First-principles data

* NaBiPb2O6 [C2/m]: r2SCAN meta-GGA formation energy -1.08 eV/atom
* LaInHgTe3 [Cmcm]: GGA-PBEsol formation energy -0.72 eV/atom
* NaGaPH [P6_3mc]: r2SCAN meta-GGA formation energy -0.47 eV/atom
* ZrMoW [Imma]: GGA-PBEsol formation energy -0.13 eV/atom